{"compound": "gas-phase protolytic release of cyclopentadiene from CpRu(CO)2Et by PH3, leaving Ru(C2H5)(PH2)(CO)2", "method": "PBE0-D3(BJ)//ωB97X-D3(BJ)", "remark": "the same calculation in ωB97M-V missed its lab check on transition metals' reaction enthalpies", "enthalpy change of the reaction at 298 K [kJ/mol]": 154.4}
{"compound": "the gas-phase ligand exchange SiF4 + SiH2I2 → SiF3I + SiH2FI", "method": "PBE0-D3(BJ)//ωB97X-D3(BJ)", "remark": "not checked against measurements", "enthalpy change of the reaction at 298 K [kJ/mol]": 28.7}
{"compound": "Mo(OH)2Cl3 + H2O → Mo(OH)3Cl2 + HCl (gas-phase protonolysis)", "method": "ωB97M-V//ωB97X-D3(BJ)", "remark": "this method missed its lab check on transition metals' reaction enthalpies", "enthalpy change of the reaction at 298 K [kJ/mol]": 3.3, "free enthalpy of reaction Δ_rG at 100 °C and 1 bar [kJ/mol]": 6.2, "free enthalpy of reaction Δ_rG at 200 °C and 1 bar [kJ/mol]": 6.7, "free enthalpy of reaction Δ_rG at 300 °C and 1 bar [kJ/mol]": 7.2, "free enthalpy of reaction Δ_rG at 400 °C and 1 bar [kJ/mol]": 7.5}
{"compound": "gas-phase ligand-exchange reaction MoI4 + SiH3N(CH3)2 → Mo(N(CH3)2)I3 + SiH3I", "method": "PBE0-D3(BJ)//ωB97X-D3(BJ)", "remark": "not checked against measurements", "enthalpy change of the reaction at 298 K [kJ/mol]": -13.2}
{"compound": "oxidative addition of H2S to Rh(C2H4)2(acac) in the gas phase, giving RhH(C2H4)2(acac)(SH)", "system": "acac: acetylacetonate", "method": "PW6B95-D3(BJ)//ωB97X-D3(BJ)", "remark": "the same calculation in ωB97M-V missed its lab check on transition metals' reaction enthalpies", "enthalpy change of the reaction at 298 K [kJ/mol]": 21.0}
{"compound": "abstraction reaction RuH2(PF3)4 + H → RuH(PF3)4 + H2 in the gas phase", "method": "PBE0-D3(BJ)//ωB97X-D3(BJ)", "remark": "the same calculation in ωB97M-V missed its lab check on transition metals' reaction enthalpies", "enthalpy change of the reaction at 298 K [kJ/mol]": -108.7}
{"compound": "the gas-phase protolysis Sn(CH3)4 + CH3C(O)OH → Sn(CH3C(O)O)(CH3)3 + CH4", "method": "r2SCAN-D4//ωB97X-D3(BJ)", "enthalpy change of the reaction at 298 K [kJ/mol]": -99.0}
{"compound": "gas-phase ligand exchange Ir(EtCp)(cod) + AlH3 → IrH(cod) + AlH2(EtCp)", "system": "cod: 1,5-cyclooctadiene", "method": "PBE0-D3(BJ)//ωB97X-D3(BJ)", "remark": "not checked against measurements", "enthalpy change of the reaction at 298 K [kJ/mol]": 142.0}
{"compound": "IrCl(CO)3 + HI → IrI(CO)3 + HCl (gas-phase protonolysis)", "method": "r2SCAN-D4//ωB97X-D3(BJ)", "remark": "the same calculation in ωB97M-V missed its lab check on transition metals' reaction enthalpies", "enthalpy change of the reaction at 298 K [kJ/mol]": -32.8}
{"compound": "the gas-phase protolysis MoOCl4 + CH3C(O)OH → MoO(CH3C(O)O)Cl3 + HCl", "method": "ωB97M-V//ωB97X-D3(BJ)", "remark": "this method missed its lab check on transition metals' reaction enthalpies", "enthalpy change of the reaction at 298 K [kJ/mol]": -15.2, "free enthalpy of reaction Δ_rG at 100 °C and 1 bar [kJ/mol]": -5.8, "free enthalpy of reaction Δ_rG at 200 °C and 1 bar [kJ/mol]": -3.1, "free enthalpy of reaction Δ_rG at 300 °C and 1 bar [kJ/mol]": -0.6, "free enthalpy of reaction Δ_rG at 400 °C and 1 bar [kJ/mol]": 1.8}
{"compound": "gas-phase formation of ZrH2Cl2 and BH2Cl from ZrHCl3 and BH3 via ligand exchange", "method": "ωB97M-V//ωB97X-D3(BJ)", "remark": "not checked against measurements", "enthalpy change of the reaction at 298 K [kJ/mol]": 109.4, "free enthalpy of reaction Δ_rG at 100 °C and 1 bar [kJ/mol]": 102.2, "free enthalpy of reaction Δ_rG at 200 °C and 1 bar [kJ/mol]": 100.0, "free enthalpy of reaction Δ_rG at 300 °C and 1 bar [kJ/mol]": 97.7, "free enthalpy of reaction Δ_rG at 400 °C and 1 bar [kJ/mol]": 95.3}
{"compound": "WBr3Cl2 + HCl → WBr2Cl3 + HBr (gas-phase protonolysis)", "method": "CCSD(T)//ωB97X-D3(BJ)", "remark": "the same calculation in ωB97M-V missed its lab check on transition metals' reaction enthalpies; strong spin-orbit coupling is left out", "enthalpy change of the reaction at 298 K [kJ/mol]": 5.6}
{"compound": "the gas-phase protolysis Sc(MeCp)3 + N2H4 → Sc(NH2NH)(MeCp)2 + MeCpH", "system": "MeCpH: 1-methylcyclopentadiene", "method": "r2SCAN-D4//ωB97X-D3(BJ)", "remark": "the same calculation in ωB97M-V missed its lab check on transition metals' reaction enthalpies", "enthalpy change of the reaction at 298 K [kJ/mol]": -28.9}
{"compound": "gas-phase protolysis MoCp2Cl2 + HCOOH → Mo(HCOO)Cp2Cl + HCl", "method": "PW6B95-D3(BJ)//ωB97X-D3(BJ)", "remark": "the same calculation in ωB97M-V missed its lab check on transition metals' reaction enthalpies", "enthalpy change of the reaction at 298 K [kJ/mol]": 24.9}
{"compound": "Ir(OH)2F4 + H2O → Ir(OH)3F3 + HF (gas-phase protonolysis)", "method": "CCSD(T)//ωB97X-D3(BJ)", "remark": "the same calculation in ωB97M-V missed its lab check on transition metals' reaction enthalpies; strong spin-orbit coupling is left out", "enthalpy change of the reaction at 298 K [kJ/mol]": -30.7}
{"compound": "MoO2Cl2 + HBr → MoO2BrCl + HCl (gas-phase protonolysis)", "method": "PBE0-D3(BJ)//ωB97X-D3(BJ)", "remark": "the same calculation in ωB97M-V missed its lab check on transition metals' reaction enthalpies", "enthalpy change of the reaction at 298 K [kJ/mol]": -5.6}
{"compound": "W(CH3)5(NH2) + NH3 → W(CH3)4(NH2)2 + CH4 (gas-phase protonolysis)", "method": "ωB97M-V//ωB97X-D3(BJ)", "remark": "this method missed its lab check on transition metals' reaction enthalpies", "enthalpy change of the reaction at 298 K [kJ/mol]": -98.3, "free enthalpy of reaction Δ_rG at 100 °C and 1 bar [kJ/mol]": -89.4, "free enthalpy of reaction Δ_rG at 200 °C and 1 bar [kJ/mol]": -86.8, "free enthalpy of reaction Δ_rG at 300 °C and 1 bar [kJ/mol]": -84.0, "free enthalpy of reaction Δ_rG at 400 °C and 1 bar [kJ/mol]": -81.3}
{"compound": "gas-phase formation of SnHCl3 and SiCl(CH3)3 from SnCl4 and SiH(CH3)3 via ligand exchange", "method": "ωB97M-V//ωB97X-D3(BJ)", "remark": "not checked against measurements", "enthalpy change of the reaction at 298 K [kJ/mol]": -48.3, "free enthalpy of reaction Δ_rG at 100 °C and 1 bar [kJ/mol]": -52.8, "free enthalpy of reaction Δ_rG at 200 °C and 1 bar [kJ/mol]": -54.3, "free enthalpy of reaction Δ_rG at 300 °C and 1 bar [kJ/mol]": -56.0, "free enthalpy of reaction Δ_rG at 400 °C and 1 bar [kJ/mol]": -57.7}
{"compound": "gas-phase reaction Hf(CH3O)(MeCp)2(CH3) + Si(O)(OSiH3)2 → Hf(OSi(CH3)(OSiH3)2)(CH3O)(MeCp)2", "system": "second reactant: a molecular model of a silanone, which is an Si=O; surface modeled: silica", "method": "PBE0-D3(BJ)//ωB97X-D3(BJ)", "remark": "not checked against measurements", "enthalpy change of the reaction at 298 K [kJ/mol]": -394.6}
{"compound": "vapor-phase conversion of SnCl4 to Sn(CH3C(O)O)Cl3 by protonolysis with CH3C(O)OH (byproduct HCl)", "method": "r2SCAN-D4//ωB97X-D3(BJ)", "enthalpy change of the reaction at 298 K [kJ/mol]": 15.9}
{"compound": "the gas-phase reaction HfCp2Cl2 + Si(NH2)4 → Hf(NHSi(NH2)3)Cp2Cl + HCl", "system": "second reactant: a molecular model of an amino group; surface modeled: silicon nitride", "method": "r2SCAN-D4//ωB97X-D3(BJ)", "remark": "not checked against measurements", "enthalpy change of the reaction at 298 K [kJ/mol]": 83.4}
{"compound": "gas-phase abstraction Cu(Me-amd) + H → Cu(CH3NC(CH3)NCH2) + H2", "system": "Me-amd: N,N'-dimethylacetamidinate", "method": "PBE0-D3(BJ)//ωB97X-D3(BJ)", "remark": "the same calculation in ωB97M-V missed its lab check on transition metals' reaction enthalpies", "enthalpy change of the reaction at 298 K [kJ/mol]": -103.7}
{"compound": "gas-phase protolysis Mo((CH3)3CN)2(N(CH3)2)2 + N2H4 → Mo((CH3)3CN)2(N(CH3)2)(NH2NH) + HN(CH3)2", "method": "r2SCAN-D4//ωB97X-D3(BJ)", "remark": "the same calculation in ωB97M-V missed its lab check on transition metals' reaction enthalpies", "enthalpy change of the reaction at 298 K [kJ/mol]": -0.7}
{"compound": "reaction of GeCl4 with Si2Cl6 to form GeCl3SiCl3 and SiCl4 in the gas phase", "method": "ωB97M-V//ωB97X-D3(BJ)", "remark": "not checked against measurements", "enthalpy change of the reaction at 298 K [kJ/mol]": -46.6, "free enthalpy of reaction Δ_rG at 100 °C and 1 bar [kJ/mol]": -48.4, "free enthalpy of reaction Δ_rG at 200 °C and 1 bar [kJ/mol]": -48.8, "free enthalpy of reaction Δ_rG at 300 °C and 1 bar [kJ/mol]": -49.3, "free enthalpy of reaction Δ_rG at 400 °C and 1 bar [kJ/mol]": -49.7}